HfNaNbO<sub>6</sub>Sr (space group F-43m, cubic)
functional: SCAN
cell volume per atom: 13.0 Å^3/atom

ordered Mg<sub>0.5</sub>Zn<sub>0.5</sub>MoO<sub>4</sub> (space group P2, monoclinic)
functional: GGA-PBEsol
electron effective mass: 1.41 m₀

AuCoIn<sub>2</sub>Pd<sub>2</sub> (space group P-4m2, tetragonal)
functional: r²SCAN
cell volume per atom: 17.5 Å^3/atom

CoGa2SSe3 (space group P1)
functional: r²SCAN
remark: not the ground state; doubtful
electron effective mass: 1.73 m₀